compound & space group & observed & functional & room-temperature resistivity [μΩ-cm] \\
\hline
CdAg & R$\bar{3}$m & CdAg (Pm-3m): resistivity = 6.6 μΩ cm (298 K) & GGA-PBEsol & 4.0 \\